First-principles data

With PBE, we obtain for WRh3 [P63/mmc] (+1% biaxial strain in the (0001) plane) a density of states within about 0.2 eV of the Fermi energy of 0.764 states/eV per atom, an energy difference ΔE with respect to the unstrained lattice of 4.327 meV per atom and an average in-plane stress (tensile positive) of 4.846 GPa.